Computed values

1. tetragonal SnPb₃O₄ (I4mm), (001)-plane biaxial strain: +2.4%: rev-vdW-DF2 (remark: doubtful) orientationally averaged effective hole mass (harmonic average) 2.526 m0
2. rhombohedral Mg₄CdS₅ (R3m), at the lattice parameters of Mg₄CdSe₅: PBE orientationally averaged effective hole mass (harmonic average) 0.658 m0
3. KO3Br (R3m), +4.5% shear strain between [0001] and [11-20]: PBEsol orientationally averaged effective hole mass (harmonic average) 1.373 m0, strain energy per atom 1.751 meV atom⁻¹, shearing stress 0.720 GPa
4. Si2GeO6 (C222): PBEsol (remark: doubtful) orientationally averaged effective hole mass (harmonic average) 2.779 m0
5. GeSiO4 (P21): PBE+D3(BJ) orientationally averaged effective hole mass (harmonic average) 2.304 m0
6. In2GaAlO6 (Cm), -2.4% biaxial strain in the (100) plane: r2SCAN (remark: doubtful) orientationally averaged effective hole mass (harmonic average) 1.636 m0
7. orthorhombic Ga₃Al₂P₅ (Imm2): rSCAN orientationally averaged effective hole mass (harmonic average) 0.282 m0
8. tetragonal RbLiPb₂Cl₆ (P4/mmm): LAK orientationally averaged effective hole mass (harmonic average) 0.193 m0
9. SnZnO2 (P4mm): r2SCAN+rVV10 orientationally averaged effective hole mass (harmonic average) 1.498 m0
10. orthorhombic SrPbZr₂O₆ (Pmm2), (010)-plane biaxial strain: +0.8%: PBE (remark: doubtful) orientationally averaged effective hole mass (harmonic average) 1.931 m0
11. rhombohedral Li₂TaNbO₆ (R3), (0001)-plane biaxial strain: +1.6%: LDA (remark: doubtful) orientationally averaged effective hole mass (harmonic average) 2.622 m0
12. monoclinic SnSi₂O₆ (C2), (001)-plane biaxial strain: -1.6%: PBEsol (remark: doubtful) orientationally averaged effective hole mass (harmonic average) 3.133 m0
13. AsI3 (R-3), +1% uniaxial strain along [1-100]: r2SCAN+D3(BJ) (remark: doubtful) orientationally averaged effective hole mass (harmonic average) 1.431 m0
14. SbI3 (P63): rev-vdW-DF2 orientationally averaged effective hole mass (harmonic average) 3.402 m0
15. rhombohedral HfGeSi₄N₈ (R3m): TPSS orientationally averaged effective hole mass (harmonic average) 0.635 m0
16. trigonal GaAl₂P₃ (P3m1), -2.4% equibiaxial strain in (0001), other strain components zero: LDA orientationally averaged effective hole mass (harmonic average) 0.297 m0, strain energy per atom 16.79 meV atom⁻¹, average in-plane stress (tensile positive) -5.914 GPa
17. orthorhombic SrPbHf₂O₆ (Pmm2), at the lattice parameters of BaPbHf₂O₆: PBEsol (remark: doubtful) orientationally averaged effective hole mass (harmonic average) 1.687 m0
18. orthorhombic Mg₃HgSTe₃ (Pmm2), -0.5% [100] uniaxial strain: PBE orientationally averaged effective hole mass (harmonic average) 0.328 m0
19. orthorhombic Na₂PtO₂ (Immm): TPSS (remark: doubtful) orientationally averaged effective hole mass (harmonic average) 2.342 m0
20. rhombohedral LaScAl₂O₆ (R32), under an applied pressure of 7.5 GPa: LAK orientationally averaged effective hole mass (harmonic average) 1.051 m0
21. monoclinic Y₃Sc₂InN₆ (P2/m): PBEsol orientationally averaged effective hole mass (harmonic average) 0.453 m0, G_VRH 117.9 GPa, E_Hill 290.9 GPa, Poisson's ratio (Voigt–Reuss–Hill average) 0.234, longitudinal sound speed in the polycrystalline material 7.575 km s⁻¹
22. monoclinic In₄YAl₃N₈ (Cm): LDA (remark: doubtful) orientationally averaged effective hole mass (harmonic average) 0.477 m0
23. hexagonal BP (P6̄m2), (0001)-plane biaxial strain: +2%: LDA (VWN) (remark: doubtful) orientationally averaged effective hole mass (harmonic average) 0.329 m0
24. trigonal Ga₂PAs (P3m1), at the lattice parameters of Al₂PAs: PBE orientationally averaged effective hole mass (harmonic average) 0.143 m0